Calculated properties

PET-OMat-S (machine-learned potential) run on K3BaSe2Cl [P4/mmm], neutral K interstitial, 28-atom cell, from the pure elements finished: formation energy = 0.82 eV
MACE-MPA-0 (machine-learned potential) run on In₂GaAs₃ [I4̄m2], neutral Ga vacancy (VGa), 30-site supercell, all Δμ = 0 relative to the elemental phases finished: formation energy = 1.99 eV
MACE-MPA-0 (machine-learned potential) run on Mo₃S₄Se₂, neutral Mo vacancy (VMo) (next to 3 S and 3 Se) in a sheet, 27-site supercell, all Δμ = 0 relative to the elemental phases finished: formation energy = 4.57 eV
MACE-MPA-0 (machine-learned potential) run on PdZnAl₆ [Pmmm], neutral O interstitial defect (Oᵢ), 32-site supercell, all Δμ = 0 relative to the elemental phases finished: formation energy = -4.09 eV
DFT-PBEsol run on ScInN₂ [P2/m], neutral Sc vacancy (VSc) (site 2 of 2), 24-site supercell, all Δμ = 0 relative to the elemental phases finished: formation energy = 9.10 eV
DFT-PBE run on HfZrS₃Se [P3m1], neutral S vacancy (VS) (site 2 of 3), 24-site supercell, all Δμ = 0 relative to the elemental phases (remark: doubtful: it includes the strain energy of another functional's geometry) finished: formation energy = 4.14 eV
PET-OMAD-S (machine-learned potential) run on GeS [R3m], neutral Ge vacancy (VGe), S-rich environment, 32 atoms per supercell finished: formation energy = -0.35 eV
DFT-PBE run on RuBr₃ [P6₃/mcm], neutral H interstitial defect (Hᵢ), Ru-rich environment, 24 atoms per supercell (remark: doubtful: it includes the strain energy of another functional's geometry) finished: formation energy = 0.55 eV
DFT-PBEsol run on Sb₃AsSe₃ [R3m], neutral As vacancy (VAs), 28-site supercell, all Δμ = 0 relative to the elemental phases finished: formation energy = 1.29 eV
PET-OMat-S (machine-learned potential) run on TaW₂MoSe₈ [Pmm2], neutral W self-interstitial (Wᵢ), 24-site supercell, all Δμ = 0 relative to the elemental phases (remark: doubtful: it includes the strain energy of another functional's geometry) finished: formation energy = 2.91 eV
DFT-PBEsol run on RhTe₂ [Pa3̄], neutral Rh-on-Te antisite defect (RhTe), Te-rich environment, 24 atoms per supercell finished: formation energy = 3.44 eV
DFT-r2SCAN run on Mo₃CrN₄ [P3̄m1], neutral Cr vacancy (VCr), 32-site supercell, all Δμ = 0 relative to the elemental phases (remark: doubtful: it includes the strain energy of another functional's geometry) finished: formation energy = -1.90 eV
PBE+D3 run on GeSi₅C₆ [P3m1], neutral C-on-Ge antisite defect (CGe), 48-site supercell, all Δμ = 0 relative to the elemental phases (remark: doubtful: it includes the strain energy of another functional's geometry) finished: formation energy = 1.96 eV
DFT-PBE run on Al₂PAs [P3m1], neutral As vacancy (VAs), 36-site supercell, all Δμ = 0 relative to the elemental phases finished: formation energy = 3.88 eV
DFT-r2SCAN run on MgZn₅O₆ [P3m1], neutral Mg-on-Zn antisite defect (MgZn) (site 5 of 5), 36-site supercell, all Δμ = 0 relative to the elemental phases finished: formation energy = -2.55 eV
PET-OMat-S (machine-learned potential) run on FeIrMn₂ [Fm3̄m], neutral Ir vacancy (VIr), 32-site supercell, all Δμ = 0 relative to the elemental phases finished: formation energy = 2.19 eV